Computed values

transition-state theory on r2SCAN+rVV10 predicts that bis(ethylcyclopentadienyl)ruthenium adsorbed on a full inhibitor layer of FC6H4NH2 (bound by FC6H4NH2 → C6H5NF* + ½ H2; 2.5 per nm²), less one molecule per cell, on bare Ru(0001) (1.57 nm² cell, gas at 10 Pa) (remark: not checked against measurements; with estimated vibrations) has a log10 of the equilibrium fractional coverage by the intact molecule, ignoring reactions (250 °C) of -4.7.

transition-state theory on r2SCAN+rVV10 predicts that MoCl5 adsorbed on a full inhibitor layer of iodoethane (bound by EtI → C2H5* + I*; 1.7 per nm²), less one molecule per cell, on pristine TiN(100) (supercell area 1.78 nm², p_gas = 10 Pa) (remark: not checked against measurements; its electronic state is in doubt; the inhibitors move aside, over an unknown barrier; with estimated vibrations) has a log10 of the equilibrium fractional coverage by the intact molecule, ignoring reactions (400 °C) of 0.0.

transition-state theory on optB88-vdW//r2SCAN+rVV10 predicts that tetrakis(dimethylamido)hafnium adsorbed on a full inhibitor layer of 1-hexene (bound by BuCHCH2 → C6H11* + ½ H2; 3.4 per nm²) on bare W(110) surface (supercell area 1.48 nm², p_gas = 10 Pa) (remark: not checked against measurements; with estimated vibrations) has a log10 of the equilibrium fractional coverage by the intact molecule, ignoring reactions (250 °C) of -5.1.

transition-state theory on r2SCAN+rVV10 gives MoCl5 adsorbed on a full inhibitor layer of butyltrihydroxysilane (bound by Si(nBu)(OH)3 → SiC4H11O3* + ½ H2; 5.2 per nm²), less one molecule per cell, on bare Mo(110) surface (supercell area 1.54 nm², p_gas = 10 Pa) (remark: not checked against measurements; each molecule is taken to wait as the bound ion; the adsorbed precursor is ionized, so this holds only at about one per cell; the reference layer relaxed to a lower form; with estimated vibrations) a log10 of the equilibrium fractional coverage by the intact molecule, ignoring reactions (400 °C) of 0.0.